DFT results

Task: estimate the HSE06@PBE result for GeSiN2O (space group Cm) (+2.4% uniaxial strain along [001], other dimensions held).
Answer: theoretical smallest direct gap 4.943 eV